Simulation summary

Formula & Space group & System & Functional & Remark & Result \\
\hline
Ag8In3 (110) & No. 12 & 7.4 Å thin film & DFT (r2SCAN) & doubtful & density of states within about 0.2 eV of the Fermi energy 0.377 states/eV per atom \\
NiSnSb & R-3m & (0001) surface, 7.0 Å film & DFT (PBEsol) & - & density of states within about 0.2 eV of the Fermi energy 0.670 states/eV per atom \\
Co2Cu5 (101) & No. 139 & 10.0 Å thin film & DFT (PBEsol) & - & density of states within about 0.2 eV of the Fermi energy 0.677 states/eV per atom; spin polarisation in the vicinity of the Fermi level -47.69 %; maximum site-projected spin moment 1.840 Bohr magnetons \\
Ti3MoPt (001) & No. 63 & 8.8 Å thin film & DFT (r2SCAN) & - & density of states within about 0.2 eV of the Fermi energy 0.734 states/eV per atom \\
Ti3MoGa2 (110) & No. 123 & 6.8 Å thin film & DFT (r2SCAN) & - & density of states within about 0.2 eV of the Fermi energy 1.057 states/eV per atom \\
Au2In (101) & No. 140 & 9.1 Å thin film & GAM & - & density of states within about 0.2 eV of the Fermi energy 0.360 states/eV per atom \\
CoAu2CuSn4 (11-20) & No. 156 & 8.2 Å thin film & r2SCAN+rVV10 & - & density of states within about 0.2 eV of the Fermi energy 0.603 states/eV per atom \\
MgAl2B6 & - & (10-10) slab, ~14 Å thick ({11-20} of the parent hexagonal lattice), outermost Al replaced by In & DFT (PBEsol) & - & density of states within about 0.2 eV of the Fermi energy 0.170 states/eV per atom \\
Hf2NiAsP (10-10) & No. 194 & 9.8 Å thin film & hybrid DFT (HSE06) & - & density of states within about 0.2 eV of the Fermi energy 0.345 states/eV per atom \\
CaTaN2 & No. 166 & - & rev-vdW-DF2 & - & density of states within about 0.2 eV of the Fermi energy 0.334 states/eV per atom; mean Fermi speed 5.744 10⁵ m/s \\
B19′ NiTi & - & - & DFT (r2SCAN) & - & density of states within about 0.2 eV of the Fermi energy 0.494 states/eV per atom; mean Fermi speed 2.685 10⁵ m/s \\
Zr4NiGe (100) & No. 97 & 13.0 Å thin film & DFT (PBEsol) & - & density of states within about 0.2 eV of the Fermi energy 1.221 states/eV per atom \\